Calculated properties

With rVV10, we obtain for a two-dimensional crystal of Ti2CF2 MXene (1L) a formation energy per atom of -2.27 eV/atom.